DFT results

1. Ga5AlN6 (Cm), ε_biax = +0.8% in the (001) plane: GGA-PBEsol cell length a 11.78 Å, lattice constant b 3.195 Å, lattice parameter c 7.488 Å, crystal density 5.618 g/cm3, nearest-neighbor distance averaged over all atoms 1.933 Å, distance from aluminum to the closest atom in its first coordination shell 1.905 Å
2. In3PAsSb (P3m1): PET-OMAD-S (machine-learned potential) lowest zone-center optical phonon frequency (negative if imaginary) 33.40 cm⁻¹